First-principles data

AlTa (P-6m2) by PET-OMAD-S (machine-learned potential) -> compression modulus 162 GPa
MgZn5S6 (C2/m) by PBEsol -> compression modulus 83 GPa
Ti2Si5C7 (R3m) by PBEsol -> compression modulus 202 GPa
Cu4AgLi5 (Cmmm) by PBEsol -> compression modulus 47 GPa
Pd2VTa (P4mm) by PBEsol -> compression modulus 216 GPa
Zn2Pb3Se2Te3 (Cm) by PBEsol -> compression modulus 21 GPa
AlAu2Cd (P4/mmm) by PBEsol -> compression modulus 124 GPa
ZnHg2MgSe4 (R3m) by PET-OMAD-S (machine-learned potential) -> compression modulus 51 GPa